crystal & space group & system & method & remark & electronic DOS in a window of about ±0.4 eV centered on the Fermi energy [states/eV per atom] & total spin moment per cell [Bohr magnetons] & largest single-site spin moment (m_max) [Bohr magnetons] & maximum absolute local orbital moment [Bohr magnetons] \\
\hline
ErAuCu4 & F-43m & substitutional Zn on the Cu site, with 25% zinc & PBEsol+D3(BJ)+U+SOC & doubtful: the cells may be in different spin or electronic states, so their differences needn't come from the stated change & 0.395 & 2.886 & 2.845 & 3.320 \\